DFT results

[r2SCAN molecular dynamics] HF-modified H-Si(110) (originally one H on each top Si, 4.8 HF/nm² added), recoil ejection of SiF3 from the surface, single trajectory, recoil energy 5.905 eV, whole SiF₃ group kicked along the outward surface normal, 1 Si–Si bond to the surface, group's Si atom 1.43 Å below the topmost atom, 1.25 nm² cell, 0 K: peak restoring force F_max on SiF₃ = 2.14 eV/Å, SiF₃ height relative to its initial position at maximum force = 1.07 Å, θ of ejected SiF₃ (from the normal, on clearing the surface) = 51 degrees, translational kinetic energy of SiF₃ parallel to the surface at the moment of escape = 0.34 eV, internal (rotational + vibrational) kinetic energy of the ejected SiF₃ as it comes clear = 0.22 eV, kinetic energy of the substrate when the SiF₃ group clears the surface = 0.69 eV